| compound | space group | method | remark | mixing energy relative to ZnO and ZnS in the Fm-3m structure [meV atom⁻¹] |
|---|---|---|---|---|
| cubic O3SZn4 | Pm-3m, no. 221 | AM05 | doubtful: the cell and its end members may not have kept one structure | 213.9 |